Within r²SCAN with half a core hole, an O atom (neighbours Ga at 1.85 Å (which has 4 O), Zn at 1.87 Å (3 O), Zn at 1.99 Å (4 O)) in amorphous InGaZnO4 of low density (5.24 g/cm³) (defect-free, quenched sample 3, 1 eV broadening, energy scale calibrated to ZnO's measured peak) (remark: not checked against measurements; a learned potential made the glass) is found to have a peak cross-section of the O K-edge absorption (1st of 2 peaks) of 1.40 Mb and a peak cross-section of the O K-edge absorption (2nd of 2 peaks) of 0.78 Mb.
Within LAK with a full core hole on r²SCAN geometries, an O atom (neighbours Ga at 1.86 Å (which has 5 O), Ga at 1.90 Å (5 O), Ga at 1.91 Å (4 O)) in Ga$_{2}$O$_{3}$ in the amorphous state (defect-free, melt-quenched sample 1, broadened by 1 eV, energy scale aligned to the experimental peak of ZnO) (remark: not checked against measurements; a learned potential made the glass) is found to have a peak cross-section of the O K-edge absorption (1st of 3 peaks) of 1.41 Mb, a peak cross-section of the O K-edge absorption (2nd of 3 peaks) of 0.77 Mb and a peak cross-section of the O K-edge absorption (3rd of 3 peaks) of 0.75 Mb.